Computed values

* zinc-blende AlSb, at 2 GPa: DFT (PBEsol) mean κ_lat (T = 300 K) 40.50 W m⁻¹ K⁻¹, mean phonon thermal conductivity κ_ph at 300 K, excluding phonon-isotope scattering 41.41 W m⁻¹ K⁻¹; vs experimental value: AlSb (F-43m): thermal conductivity 60 W/(m K) (298 K, undoped)
* InGaS3 [Cmc2_1], +1.5% biaxial strain in the (010) plane, other dimensions held: rVV10 lowest zone-center optical phonon frequency (negative if imaginary) 38.45 cm⁻¹
* Ta4AuC2P [P-6m2]: DFT (r2SCAN) phonon resistivity ρ_ph perpendicular to c at T = 300 K 26.90 uOhm cm, phonon-limited electrical resistivity ρ_c at 300 K 48.21 uOhm cm, electron-phonon coupling parameter 0.482, electron mean free path at 300 K 5.321 nm
* ordered Sn0.5Ge0.5 [P-6m2]: DFT (r2SCAN) mean atomic volume 28.8 A^3/atom
* ZrNi2Ge [P6_3/mmc]: hybrid DFT (HSE06) calculated band gap E_g 0.00 eV
* RuNiPt2 [Fm-3m]: DFT (PBEsol) lowest zone-center optical phonon frequency (negative if imaginary) 106.9 cm⁻¹
* TaCu [P-6m2]: MACE-MPA-0 (machine-learned potential) ΔE_f 0.28 eV atom⁻¹
* ordered In0.6Ga0.2Al0.2P [Cm], at 6 GPa: rev-vdW-DF2 mean atomic volume 22.3 A^3/atom
* K2NaAgO2 [P-4m2]: DFT (r2SCAN) highest phonon frequency at q = 0 for the cell used in the calculation 331.7 cm⁻¹, energy of mixing ΔE_mix (reference states: KNaO and KAgO, both in space group P4/nmm) 6.124 meV/atom
* Ba2Sc2Ag2Te5Se [Amm2]: SG4 mean atomic volume 28.1 A^3/atom
* LiPdAu6 [I4/mmm]: PET-OMat-S (machine-learned potential) mean atomic volume 17.0 A^3/atom
* LiBa4CuC2O10 [I-42m]: MACE-MPA-0 (machine-learned potential) mean atomic volume 14.6 A^3/atom
* In3GaSbPAs2 [Cm]: DFT (r2SCAN) cell length a 14.20 Å, cell length b 4.282 Å, length of lattice vector c 7.438 Å, D_calc 5.341 g/cm3, average nearest-neighbor distance 2.554 Å, β (conventional cell) 99.75 degrees
* Sr2Co2GaGe [P4mm]: hybrid DFT (HSE06) (remark: doubtful: a missing or small moment may come from starting with too little spin, or none) mean atomic volume 24.2 A^3/atom
* Yb2Ag3RuSi4 [C222]: PET-OMat-S (machine-learned potential) speed of sound (shear waves, polycrystal) 2.599 km/s, θ_D^el 332.2 K
* Sr2SeTe [R-3m]: PBEsol on HSE06 bands + spin-orbit coupling direction-averaged μ_e at 300 K 57.25 cm²/(V s), μ_n (⊥ c, T = 300 K) 57.55 cm²/(V s), mobility of electrons parallel to the c axis at T = 300 K 56.64 cm²/(V s), orientation-averaged mobility of holes at 300 K 39.25 cm²/(V s), μ_h in the basal plane at 300 K 46.75 cm²/(V s), out-of-plane (c-axis) hole mobility at 300 K 24.26 cm²/(V s)
* AgBrCl [P2_1/m], +2% uniaxial strain along [010]: HSE06+D3(BJ) mean atomic volume 25.1 A^3/atom
* ordered ZrMo0.5W0.5Ge2Si2 [C222]: hybrid DFT (HSE06) lowest zone-center optical phonon frequency (negative if imaginary) 45.34 cm⁻¹
* Ra2YPO6 [Fm-3m]: DFT (PBEsol) calculated band gap E_g 4.43 eV
* Tl2GeClBr3 [Immm]: DFT (r2SCAN) (remark: without LO-TO splitting) ω_max(Γ) 124 cm⁻¹
* K3Ta2BiO9 [P-3m1], +1.5% biaxial strain in the (0001) plane: hybrid DFT (HSE06) (remark: without LO-TO splitting) ω_max(Γ) 869 cm⁻¹
* ZrNbN2 [Pmma]: DFT (PBEsol) lowest zone-center optical phonon frequency (negative if imaginary) 151.1 cm⁻¹, electron-phonon coupling parameter 0.472, electron mean free path at 300 K 5.069 nm
* GdCuO2 [P6_3/mmc]: DFT (PBEsol) direction-averaged hole mass m_h (harmonic mean) 1.250 m_e, Hill shear modulus 31.28 GPa, Hill-averaged Young's modulus 86.50 GPa, elastic stiffness coefficient c11 178.8 GPa, elastic stiffness coefficient c12 70.25 GPa, elastic stiffness coefficient c13 93.21 GPa
* Ba3Bi2 [P-3m1]: DFT (r2SCAN) mean atomic volume 47.0 A^3/atom